First-principles data

[r2SCAN meta-GGA] monoclinic InGaAl2N4 [C2/m], under 5 GPa pressure: V/N = 9.5 Å3/atom